{"compound": "a free-standing (001) film of 6 cation layers cut from monoclinic (P21/c) HfO2", "system": "2×1 cell, bare, doped with 1 Y for Hf and 1 interstitial H per 53 Å² cell, dopants in the outermost cation layer", "method": "PBEsol on r2SCAN+rVV10 geometries", "remark": "the same calculation in r2SCAN+rVV10 missed its lab check", "dopant segregation energy E_seg referenced to the film's middle layers (negative when segregation is favoured) [eV per Y]": -1.880}